| crystal | space group | system | functional | formation energy [eV] |
|---|---|---|---|---|
| Ca2Pd3AuSi4 | P-4m2, no. 115 | neutral interstitial C atom, 30-atom simulation cell, with respect to the elemental phases | PBEsol | 2.0 |